First-principles data

Crystal	System	Functional	Result
bimolecular gas-phase exchange TaH₂Br₃ + SiH₄ → TaH₃Br₂ + SiH₃Br	-	ωB97X-D3(BJ)	activation entropy at 298 K and 1 bar relative to the separated reactants on the singlet surface -144.3 J/(mol K); zero-point energy correction to the activation enthalpy from separated reactants (singlet pathway) 7.1 kJ/mol
bimolecular gas-phase exchange GeH₃CH₂CH₃ + Zn(C₂H₅)₂ → GeH₂(CH₂CH₃)₂ + ZnH(C₂H₅)	-	ωB97X-D3(BJ)	activation entropy at 298 K and 1 bar relative to the separated reactants on the singlet surface -191.8 J/(mol K); zero-point energy correction to the activation enthalpy from separated reactants (singlet pathway) 1.9 kJ/mol
gas-phase ligand transfer Al(N(CH₃)₂)3 + Si₂H₆ -> AlH(N(CH₃)₂)2 + CH₃N(CH₃)SiH₂SiH₃	-	ωB97X-D3(BJ)	activation entropy at 298 K and 1 bar relative to the separated reactants on the singlet surface -179.8 J/(mol K); zero-point energy correction to the activation enthalpy from separated reactants (singlet pathway) 9.4 kJ/mol
homogeneous gas-phase silylation step SnCl₄ + Si₂Cl₆ → Sn(SiCl₃)Cl₃ + SiCl₄	-	ωB97X-D3(BJ)	activation entropy at 298 K and 1 bar relative to the separated reactants on the singlet surface -186.2 J/(mol K); zero-point energy correction to the activation enthalpy from separated reactants (singlet pathway) 2.0 kJ/mol
Ir(Me-amd)(CO)₂ + H → Ir(CH₃NC(CH₃)NCH₂)(CO)₂ + H₂ in the gas phase	Me-amd: N,N'-dimethylacetamidinate	ωB97X-D3(BJ)	entropy of activation at 298 K and 1 bar (doublet pathway, from separated reactants) -96.0 J/(mol K); ΔE_ZPE (doublet TS minus separated reactants) -5.6 kJ/mol
reaction of Sn(CH₃)₄ with HBr to form Sn(CH₃)₃Br and CH₄ in the gas phase	-	ωB97X-D3(BJ)	activation entropy at 298 K and 1 bar relative to the separated reactants on the singlet surface -133.3 J/(mol K); zero-point energy correction to the activation enthalpy from separated reactants (singlet pathway) 2.3 kJ/mol
bimolecular gas-phase exchange SiHCl(CH₃)₂ + BH₃ → SiH₂ClCH₃ + BH₂CH₃	-	ωB97X-D3(BJ)	activation entropy at 298 K and 1 bar relative to the separated reactants on the singlet surface -161.5 J/(mol K); zero-point energy correction to the activation enthalpy from separated reactants (singlet pathway) 19.7 kJ/mol
gas-phase reaction HfCp2Cl2 + cyclo[OSiH2OSiH2] → Hf(OSiH2OSiH2(cyclo[CHCHCHCHCH]))CpCl2	second reactant: a molecular model of a siloxane ring of two Si; surface modeled: silica	ωB97X-D3(BJ)	activation entropy at 298 K and 1 bar relative to the separated reactants on the singlet surface -182.0 J/(mol K); zero-point energy correction to the activation enthalpy from separated reactants (singlet pathway) 0.9 kJ/mol
vapor-phase conversion of IrCl(CO)₃ into IrHClI(CO)₃ via HI oxidative addition	-	ωB97X-D3(BJ)	activation entropy at 298 K and 1 bar relative to the separated reactants on the singlet surface -155.4 J/(mol K); zero-point energy correction to the activation enthalpy from separated reactants (singlet pathway) 4.1 kJ/mol
gas-phase protolysis Rh(EtCp)(chd) + N2H4 → Rh(NH2NH)(chd) + EtCpH	EtCpH: 1-ethylcyclopentadiene, chd: 1,3-cyclohexadiene	ωB97X-D3(BJ)	activation entropy at 298 K and 1 bar relative to the separated reactants on the singlet surface -161.2 J/(mol K); zero-point energy correction to the activation enthalpy from separated reactants (singlet pathway) -9.9 kJ/mol
gas-phase protolysis SiH3N(CH3)2 + CH3CH(CH3)OH → SiH2(N(CH3)2)(OCH(CH3)2) + H2	-	ωB97X-D3(BJ)	activation entropy at 298 K and 1 bar relative to the separated reactants on the singlet surface -189.5 J/(mol K); zero-point energy correction to the activation enthalpy from separated reactants (singlet pathway) -3.5 kJ/mol
gas-phase oxidative addition Ru(PhEt) + H2S → RuH(PhEt)(SH)	PhEt: ethylbenzene	ωB97X-D3(BJ) (ωB97X-V for some structures)	ΔS_act at 298 K and 1 bar (triplet PES, separated reactants as reference) -143.0 J/(mol K); vibrational zero-point energy of the triplet transition state relative to that of the isolated reactants 5.4 kJ/mol
bimolecular gas-phase abstraction step CF₃ + SiH₃N(CH₃)₂ → CHF₃ + SiH₂N(CH₃)₂	-	ωB97X-D3(BJ)	entropy of activation at 298 K and 1 bar (doublet pathway, from separated reactants) -145.1 J/(mol K); ΔE_ZPE (doublet TS minus separated reactants) -6.8 kJ/mol
reaction of SiH₂I₂ with CH₃SH to form SiH₂ISCH₃ and HI in the gas phase	-	ωB97X-D3(BJ)	activation entropy at 298 K and 1 bar relative to the separated reactants on the singlet surface -166.6 J/(mol K); zero-point energy correction to the activation enthalpy from separated reactants (singlet pathway) 1.2 kJ/mol
gas-phase reaction Mo(MeCp)(CO)(NO) + Si(OH)(OSiH3)3 → MoH(OSi(OSiH3)3)(MeCp)(CO)(NO)	second reactant: a molecular model of a lone silanol; surface modeled: silica	ωB97X-D3(BJ)	activation entropy at 298 K and 1 bar relative to the separated reactants on the singlet surface -229.1 J/(mol K); zero-point energy correction to the activation enthalpy from separated reactants (singlet pathway) -4.9 kJ/mol
gas-phase protolysis Ti(N(CH3)2)2Cl2 + HI → Ti(N(CH3)2)Cl2I + HN(CH3)2	-	ωB97X-D3(BJ)	activation entropy at 298 K and 1 bar relative to the separated reactants on the singlet surface -146.0 J/(mol K); zero-point energy correction to the activation enthalpy from separated reactants (singlet pathway) 2.5 kJ/mol